First-principles data

Compound, Space group, System, Functional, Mean outward NN displacement Δr around the defect [Å], Maximum change in position of a host atom [Å]
In3Al5N7P, P3m1, "neutral In-on-Al antisite (site 5 of 5), 48-atom cell", r2SCAN, 0.161, 0.375